Simulation summary

| Formula | Space group | System | Functional | Mean of the two principal surface stresses (tension positive) [N/m] |
|---|---|---|---|---|
| monoclinic iron chromium sulfide (FeCr$_{2}$S$_{4}$) | No. 12 | (40$\bar{1}$) face, terminated by half a plane of Fe over S | r2SCAN meta-GGA | 0.6 |